First-principles data

When trigonal Ti5VC3 in P31m is calculated with PBEsol (remark: doubtful: the cell is unstable against strain in DFT), the stiffness matrix element C11 is 343.7 GPa, the stiffness matrix element C12 is 46.64 GPa, the stiffness matrix element C13 is 55.91 GPa, the stiffness matrix element C33 is 276.7 GPa and the stiffness matrix element C44 is -5.03 GPa.